{"compound": "bare NiAl(110)", "system": "Mo atom (bonded to 6 C) of intact adsorbed Mo(CO)6, coverage 1.08 per nm²", "method": "r2SCAN on r2SCAN+rVV10 geometries", "remark": "at best metastable, as a reacted form is lower", "Bader charge of Mo (ground state) [e]": 1.33, "Bader charge of Mo (with the core hole, counting its charge) [e]": 1.01, "adsorbate's gain of Bader electrons with the core hole (which overstates the charge transfer)": 0.92}
{"compound": "amorphous InGaZnO4 with a low mass density of 5.24 g cm⁻³", "system": "O atom (bonded to 2 In, 1 Ga and 1 Zn at 1.89 to 2.31 Å), non-defective cell, melt-quench realization 7", "method": "LAK on r2SCAN geometries", "remark": "such values missed their lab check; a learned potential made the glass; the sign means little, as η is near 1", "quadrupole coupling C_Q of ¹⁷O [MHz]": -1.92}
{"compound": "amorphous Ga-Zn oxide (Ga:Zn = 1:1)", "system": "Ga atom (bonded to 4 O; 3.09 Å from the defect) at an O vacancy holding two H (charge +2; as one H on metal and a hydroxyl; the missing O was bonded to 2 Ga and 2 Zn; nearest metals Ga at 1.8 Å, Zn at 2.6 Å, Zn at 2.9 Å, Ga at 3.0 Å and Zn at 3.1 Å)", "method": "r²SCAN", "remark": "such values missed their lab check; a learned potential made the glass", "quadrupole coupling C_Q of ⁷¹Ga [MHz]": -13.6, "field-gradient asymmetry η": 0.51}
{"compound": "isolated Mg adatom on an unsupported hBN monolayer", "method": "r2SCAN+rVV10", "remark": "the conduction band edge is a weakly bound state; such values missed their lab check", "transition level below conduction band (+1/0) [eV]": 4.33}
{"compound": "unsupported ultrathin film of rutile-phase GeO2 (P42/mnm) consisting of 3 cation planes parallel to (001)", "system": "no adsorbates, symmetry imposed", "method": "HSE06 on r2SCAN+rVV10 geometries", "remark": "not checked against measurements; keeps its phase only while its symmetry is held; the k-mesh can miss a band edge", "electron affinity (from the bulk band edge, mean of both faces) [eV]": 4.93}
{"compound": "Mo self-diffusion along the Σ7 (321)[-111] symmetric tilt grain boundary in bcc Mo", "method": "GGA-PBEsol", "remark": "the same calculation in r2SCAN missed its lab check", "activation energy including any defect formation (along [-111]) [eV]": 2.24, "activation energy including any defect formation (along [1-45]) [eV]": 3.18, "activation energy in the easiest direction minus the bulk's [eV]": -1.98}
{"compound": "α-Al2O3", "space_group": "R-3c", "system": "interstitial Co, net spin 3 μB at charge +2 and 2 μB at charge +1", "method": "DD-r2SCAN", "mass-weighted displacement ΔQ between the charge states (+2/+1) [amu^½ Å]": 1.13, "largest displacement of an atom between the charge states (+2/+1) [Å]": 0.08}
{"compound": "cubic indium oxide", "system": "Sc substituting for In, In site with C2 symmetry, neutral charge state", "method": "HSE", "on-site force constant of Sc (softest direction) [eV/Å²]": 13.2, "on-site force constant of Sc (intermediate direction) [eV/Å²]": 15.4, "on-site force constant of Sc (stiffest direction) [eV/Å²]": 16.1}
{"compound": "the reaction H2O* + F* → HF* + OH* on Co(0001)", "method": "rev-vdW-DF2", "remark": "this method missed its lab check; the top lies below the separated reactants or products", "activation barrier from the separately adsorbed reactants [eV]": 0.18}
{"compound": "(111) surface of rhodium carrying 6.0 Cl per nm² on the terrace", "system": "etch step *RhCl + *Cl → RhCl2(g) (the Rh is an adatom, and takes Cl from the terrace), 0.99 nm^2 surface supercell", "method": "r2SCAN+rVV10", "remark": "other bonds change too; r2SCAN+rVV10's magnetism here may be an artefact", "Bader charge of the reacting Cl atom at the transition state [e]": -0.41}
{"compound": "(2×1)-reconstructed Si(100) surface with each dimer atom capped by a single Cl", "system": "etch step (*Si)2(*SiCl)Si• + NF3(g) → (*Si)2(*SiCl)SiF + NF2(g) (the dangling bond taking F from NF3), supercell cross-section 1.18 nm²", "method": "r2SCAN+rVV10", "remark": "its k-points omit Γ, so the gap may be too wide", "calculated gap of the thin slab with its surface states (before the step) [eV]": 1.12, "calculated gap of the thin slab with its surface states (at the transition state) [eV]": 0.94, "calculated gap of the thin slab with its surface states (after the step, with any gaseous product gone) [eV]": 1.50}
{"compound": "α-quartz silica", "system": "Au at an interstitial site, most stable configuration on the diffusion path", "method": "r²SCAN", "remark": "a rival form or path lies close; not checked against measurements", "relaxation volume (charge +1, Fermi level at the valence band top) [Å³]": 19.8, "relaxation volume (charge +1, Fermi level at the conduction band bottom) [Å³]": 34.7}